Simulation summary

| crystal | symmetry | method | density of states within about 0.2 eV of the Fermi level [states/eV per atom] | spin polarisation near the Fermi level [%] | largest spin moment on one atom [μB] |
|---|---|---|---|---|---|
| Co3FeNi3 | R3m | MS-B86bl | 1.037 | -71.73 | 2.609 |